First-principles data

the aqueous-phase oxidation of the germanium–silicon bond in Ge(SiH$_3$)$_2$(OH)-SiH$_3$ (a model cluster for SiGe) using H$_2$O$_2$ as the oxidant along with HCl (alternative pathway (not the lowest found), stepwise oxidation, +3 explicit H2O, 1 M etchant preassociated) was studied in PBE0-D3(BJ)/SMD//B3LYP-D4 (remark: this method missed its lab check; ωB97M-V's barriers for Ge and SiGe are far above those from measured etch rates), where its Gibbs energy barrier at 25 °C (largest rise from the reactants or any minimum reached first) equals 81.5 kJ/mol.
the Si-N cleavage reaction in silicon nitride wet etching by aqueous HF$_2$⁻ (model cluster SiF$_3$-NHSiH$_3$) (4 additional explicit water molecules, 1 M etchant, associative pathway, not the lowest path found) was studied in r2SCAN-D4/SMD//B3LYP-D4 (remark: this method missed its lab check; ωB97M-V's Si-N barriers are far below those from measured etch rates), where its Gibbs energy barrier at 25 °C (largest rise from the reactants or any minimum reached first) equals 30.5 kJ/mol.
Within PBE0-D3(BJ)/SMD//B3LYP-D4, the cleavage of the Ge–Si bond by aqueous HF$_2$⁻ in the GeH$_2$F-SiH$_3$ cluster model of SiGe (plus 3 explicit H2O, etchant conc. 1 M, proceeding associatively) (remark: this method missed its lab check; rough, as its top isn't a saddle; ωB97M-V's barriers for Ge and SiGe are far above those from measured etch rates) is found to have a Gibbs energy barrier at 25 °C (largest rise from the reactants or any minimum reached first) of 152.9 kJ/mol and a log10 of the Eyring rate per bond in s⁻¹ (25 °C, 1 mol/L of etchant) of -14.0.
Within ωB97M-V/C-PCM//B3LYP-D4, Si–O bond cleavage in the silicon oxynitride cluster model Si(NH$_2$)(OH)$_2$-OSiH$_3$ by H$_3$PO$_4$ together with H$_3$O⁺ in aqueous solution (associative route in 1 M pre-associated etchant with 3 extra explicit solvent waters, an alternative to the lowest-lying route located) (remark: this method missed its lab check) is found to have a Gibbs energy barrier at 25 °C (largest rise from the reactants or any minimum reached first) of 55.4 kJ/mol.